Computed values

crystal & space group & method & remark & cell volume per atom [Å³ per atom] \\
\hline
TiCu3 & Pm-3m & HISS & doubtful & 13.9 \\